Simulation summary

## LiAlP₄O₁₂ (Pbcn)
r²SCAN results
average Bader charge of Li: 0.92 e
average Bader charge of Al: 2.63 e
average Bader charge of P: 3.90 e
average Bader charge of O: -1.59 e

## Sc₄MoRu₅ (P4/mmm)
r²SCAN results
average Bader charge of Sc: 1.48 e
average Bader charge of Mo: 0.72 e
average Bader charge of Ru: -1.33 e